Calculated properties

We ran r²SCAN on the (20-21) surface of ZrNbN2 (P63/mmc) and found that its surface formation energy is 1.89 J m-2.
When the (001) surface of Sn3S4 (C2/m) is calculated with r²SCAN+rVV10, the surface formation energy is 0.22 J m-2.
We ran r²SCAN on the (111) surface of Mn2BeB (Amm2) and found that its surface formation energy is 2.32 J m-2.
We ran DFT-LDA on the (110) surface of Mg2RhIrIn2 (P42/nnm) and found that its surface formation energy is 1.27 J m-2.